Calculated properties

Task: estimate the HSE06 hybrid DFT result for In_P close to the Al₂O₃–InP(001) interface, InP In-terminated (1.1 Å into the InP from interface 2, the lower cation-terminated (001) face of InP against Al2O3, at a site bonded to 4 In) (remark: one site in one model; this method missed its lab check).
Answer: isotropic part of the 115In hyperfine tensor at the atom with the largest spin, charge state -1 2.7 MHz